DFT results

WSiC2 (R3m), P substitutional on C (3-fold site), 25% P by DFT-PBE → density of states within about 0.4 eV of the Fermi level 0.496 states/eV per atom
InBTeF4 (F-43m), neutral In-site vacancy, 28-atom cell by PW91 (remark: doubtful: the average over energy may be far from the value at the Fermi level itself, and can even change the other way) → density of states within about 0.4 eV of the Fermi level 0.379 states/eV per atom
SnNiCuAg (Pm), In substitutional on Ag (next to 2 Ag, 2 Cu, 4 Ni and 4 Sn), 25% In by DFT-PBE → density of states within about 0.4 eV of the Fermi level 0.412 states/eV per atom
ordered NbAs0.5P0.5 (Imm2), Si substitutional on P, 11.1% Si by rev-vdW-DF2 → density of states within about 0.4 eV of the Fermi level 0.343 states/eV per atom